First-principles data

crystal  space group  system  theory  remark  result
amorphous mixed oxide of indium, gallium and zinc in the atomic proportions 1:4:1  -  O atom (bonded to 1 In and 2 Ga at 1.85 to 2.27 Å), defect-free, melt-quenched sample 3  LAK on r2SCAN geometries  such values missed their lab check; a learned potential made the glass; the sign means little, as η is near 1  quadrupole coupling C_Q of ¹⁷O -5.88 MHz
Ge4SeS3  P-1, triclinic  substitutional Te impurity at the S site, alloy with ordered site occupancy, 2i crystallographic site with 3 adjacent germanium atoms, 2.43 Å away on average  DD-RSH-CAM  -  distance from the Te atom to its nearest neighbour, Ge (charge 0) 2.71 Å; displacement of the Te atom from the lattice site (charge 0) 0.21 Å